## MnS$_2$, two-dimensional structure, bilayer, 180° twist, S on top of S
DFT (LDA) results
net moment: 0.91 μB/atom

## GeSb$_2$Se$_4$, two-dimensional structure, two monolayers in the same orientation, selenium above germanium
rev-vdW-DF2 results
lattice constant a: 3.995 Å
mean distance to the nearest neighbour: 2.786 Å
height between the outermost atoms: 23.93 Å
spacing of the two layers' centres: 13.44 Å

## BeBrCl (Ima2), 1/1 superlattice
PBE+D3(BJ) results
volume: 24.4 Å³/atom

## SnSSe, sheet
DFT (LDA) results
calculated band gap: 0.87 eV

## SnVSe$_4$ (P2/m)
PBE+D3(BJ) results
density of states within about 0.4 eV of the Fermi level: 0.588 states/eV per atom
spin polarisation near the Fermi level: 37.68 %
largest spin moment on one atom: 0.889 μB

## KLaTiRuO6 (P4mm), 1 + 1 superlattice
MACE-MPA-0 (machine-learned potential) results
bulk modulus: 172 GPa

## ordered CoGe$_{0.5}$Si$_{0.5}$ (P2$_1$/m)
DFT-PBE results
volume: 12.5 Å³/atom

## Al2PBr (Pmn21)
PBE+D3 results
mean electronic relative permittivity: 7.338